Computed values

When Ti$_{3}$Ta$_{2}$Ru$_{4}$Co(110) (#99) (4.3 Å film) is calculated with LDA, the electron work function is 4.18 eV.